First-principles data

Calculations on Ti₂CoCu (P4/mmm) with r²SCAN yield a site-resolved magnetic moment (Ti) of -0.46 μ_B, a site-resolved magnetic moment (Co) of 1.54 μ_B and a site-resolved magnetic moment (Cu) of -0.09 μ_B.
With r²SCAN, we obtain for K₄Cu₃CdF₁₂ (Im3̄m) a site-resolved magnetic moment (Cu) of 0.77 μ_B.
Calculations on Gd2NiRu3 (R-3m) with r²SCAN yield a site-resolved magnetic moment (Gd) of 7.16 μ_B, a site-resolved magnetic moment (Ni) of -0.03 μ_B and a site-resolved magnetic moment (Ru) of -0.40 μ_B.
With r²SCAN, we obtain for CrMn₂Co₃ (Cmmm) a site-resolved magnetic moment (Cr) of 0.99 μ_B.
Calculations on BaSr₄Mg (P4/mmm) with r²SCAN yield a site-resolved magnetic moment (Ba) of 0.09 μ_B and a site-resolved magnetic moment (Mg) of -0.08 μ_B.
Calculations on C15 TiBe₂ with r²SCAN yield a site-resolved magnetic moment (Ti) of 0.88 μ_B.
With r²SCAN, we obtain for Ca₈Rh (Fm3̄m) a site-resolved magnetic moment (Rh) of 0.05 μ_B.
With r2SCAN+U, we obtain for Ra₄CoRe₂O₁₂ (R3̄m) a site-resolved magnetic moment (Co) of 2.67 μ_B.
With r²SCAN, we obtain for Rh2VAl (I4/mmm) a site-resolved magnetic moment (V) of 0.98 μ_B.
Calculations on SrCo₁₂B₆ (R3̄m) with r²SCAN yield a site-resolved magnetic moment (Sr) of -0.04 μ_B and a site-resolved magnetic moment (B) of -0.08 μ_B.
Calculations on Rb₃Pu₂TiSe₆ (C2/m) with r2SCAN+rVV10 yield a site-resolved magnetic moment (Pu) of 4.83 μ_B and a site-resolved magnetic moment (Ti) of 0.90 μ_B.
Calculations on TlCrSn₂Cl₈ (P1̄) with r2SCAN+U+rVV10 yield a site-resolved magnetic moment (Cr) of 2.72 μ_B.